Y₅PTe₄ (I4/mmm) was studied in r2SCAN+rVV10, where its DOS-weighted average of E − E_F over occupied Te 5p states equals -4.28 eV. The 155Gd Mössbauer spectrum of Gd4MgRh (F-43m) was studied in r²SCAN, where its average Mössbauer isomer shift (IS) referenced to a source in a matrix of SmPd₃ equals 0.08 mm/s. YZrAs₂ (P4/mmm) was studied in r²SCAN, where its absorption cross section per unit volume of a small sphere in water from 400 to 700 nm equals 13 μm²/μm³ and its absorption cross section per unit volume of a small sphere in water from 700 to 1350 nm equals 12 μm²/μm³. Li₄PoO₅ (P1̄) was studied in HSE, where its calculated min. direct gap equals 3.18 eV, its calculated band gap in the presence of spin-orbit coupling equals 3.05 eV and its calculated SOC-corrected minimum direct gap equals 3.21 eV. Within r2SCAN+rVV10, SrAu₂Se₂ (I4₁/amd) is found to have an electron band mass of 0.41 m₀. Cd(NH3)2B6O10N2H6 (Fdd2) was studied in r2SCAN+rVV10, where its ΔE_f equals -1.5 eV per atom. Hf₂ZrFe₂Pd₂As₄ (Pm) was studied in r²SCAN, where its ΔE_f equals -0.7 eV per atom. Within r²SCAN, Y₃IrC₄ (Immm) is found to have a DOS(E_F) (with SOC) of 0.33 per eV per atom and an E_coh (SOC) of 6.60 eV per atom. KNa₂CeI₆ (R3) was studied in HSE, where its calculated min. direct gap equals 4.33 eV. KAm₂Br₆ (P3̄1m) was studied in r2SCAN+rVV10, where its ΔE_f equals -2.0 eV per atom. Within r2SCAN+rVV10, Cs₂PuSe₃ (C2/c) is found to have an opposite-spin valence band edge below the VBM of 0.52 eV and an opposite-spin conduction band edge above the CBM of 1.36 eV. Y₃In₃USe₈ (R3̄m) was studied in r2SCAN+rVV10 shifted to the HSE06 gap, where its long-wavelength refractive index equals 2.70, its optical permittivity ε_opt equals 7.27, its index of refraction at 589 nm equals 2.95, its Δn(λ → ∞) equals 0.071, its optical anisotropy Δn (589 nm) equals 0.098 and its direct absorption edge (α = 1 μm⁻¹) equals 1.67 eV. YCuSnS₃ (Ama2) was studied in r²SCAN, where its effective electron mass in the c direction equals 0.45 m₀, its electron mass parallel to the b-axis equals 1.3 m₀ and its electron effective mass along a equals 2.3 m₀. CoBrF (C2/m) was studied in r2SCAN+U+rVV10, where its total magnetic moment per atom equals 0.0 μ_B/atom. Within r²SCAN, L12 CrPd₃ (Pm3̄m) is found to have a plasma frequency of 4.79 eV, a r.m.s. Fermi speed of 3.19 ×10⁵ m/s and a ρ_0 × λ of 7.82 ×10⁻¹⁶ Ω m². Rb₂Sn₂BiAs (P3m1) was studied in r2SCAN+rVV10, where its energy separation ΔE to the next valence band equals 0.00 eV.